formula, symmetry, case, method, result
cubic Mg2OsH6, Fm-3m, Li replacing Mg (Li_Mg), "the study of a defect (r2SCAN, against HSE06's band edges)", "defect formation energy E_f (EF at midgap, most favorable chemical potentials) 0.96 eV"
ThSnI6, P-31c, interstitial H, "the study of a defect (r2SCAN+rVV10, against HSE06's band edges)", "defect formation energy E_f (EF at midgap, most favorable chemical potentials) 1.28 eV"
LiAg2I3, Imm2, interstitial H, "the study of a defect (r2SCAN+rVV10, against HSE06's band edges)", "defect formation energy E_f (EF at midgap, most favorable chemical potentials) 1.88 eV"
monoclinic Ba2Bi2O5, P2_1/c, H interstitial defect (H_i), "the study of a defect (r2SCAN+rVV10, against HSE06's band edges, with one trapped carrier's self-interaction removed)", "defect formation energy E_f (EF at midgap, most favorable chemical potentials) 0.07 eV"
Ba2SiSe4, P21/m, As on Se's site, "the study of a defect (r2SCAN, against HSE06's band edges)", "defect formation energy E_f (EF at midgap, most favorable chemical potentials) 0.92 eV"
trigonal Al3SiCN3, P3m1, Sc replacing Si (Sc_Si), "the study of a defect (r2SCAN, against HSE06's band edges, with one trapped carrier's self-interaction removed)", "defect formation energy E_f (EF at midgap, most favorable chemical potentials) 2.51 eV; defect luminescence band maximum 2.82 eV; classical barrier for nonradiative carrier capture 3.68 eV"
orthorhombic Ca3Sb2, Pnma, H interstitial defect (H_i), "the study of a defect (r2SCAN, against HSE06's band edges, with one trapped carrier's self-interaction removed)", "defect formation energy E_f (EF at midgap, most favorable chemical potentials) 0.18 eV"
tetragonal CsCaBi, P4/nmm, H interstitial defect (H_i), "the study of a defect (r2SCAN+rVV10, against HSE06's band edges)", "defect formation energy E_f (EF at midgap, most favorable chemical potentials) 1.47 eV"
orthorhombic Rb2Si3B2O10, Fdd2, F replacing O (F_O), "the study of a defect (r2SCAN, against HSE06's band edges)", "defect formation energy E_f (EF at midgap, most favorable chemical potentials) 0.30 eV"
tetragonal KSn2Cl5, I4/mcm, In replacing Sn (In_Sn), "the study of a defect (r2SCAN+rVV10, against HSE06's band edges)", "defect formation energy E_f (EF at midgap, most favorable chemical potentials) 0.52 eV"
AcCuSe2, P21/c, interstitial H, "the study of a defect (r2SCAN, against HSE06's band edges)", "defect formation energy E_f (EF at midgap, most favorable chemical potentials) 0.98 eV; H⁺ interstitial formation energy at the top of the valence band (chemical potential from H2 gas) 0.65 eV"
rhombohedral In6WO12, R-3, H interstitial defect (H_i), "the study of a defect (r2SCAN, against HSE06's band edges)", "defect formation energy E_f (EF at midgap, most favorable chemical potentials) -0.45 eV"
cubic Cs2AgRhCl6, Fm-3m, H interstitial defect (H_i), "the study of a defect (r2SCAN+rVV10, against HSE06's band edges)", "defect formation energy E_f (EF at midgap, most favorable chemical potentials) 1.10 eV; formation energy of H_i⁺ at the VBM -0.04 eV"
α-BaCu2S2, -, P replacing S (P_S), "the study of a defect (r2SCAN, against HSE06's band edges)", "defect formation energy E_f (EF at midgap, most favorable chemical potentials) 1.04 eV"
Zn4SiTe6, C222, interstitial H, "the study of a defect (r2SCAN+rVV10, against HSE06's band edges)", "defect formation energy E_f (EF at midgap, most favorable chemical potentials) 1.74 eV; formation energy of H_i⁺ at the VBM 0.86 eV"
tetragonal Mg2PoSe, I-42d, Li replacing Mg (Li_Mg), "the study of a defect (r2SCAN+rVV10, against HSE06's band edges, with one trapped carrier's self-interaction removed)", "defect formation energy E_f (EF at midgap, most favorable chemical potentials) 0.68 eV"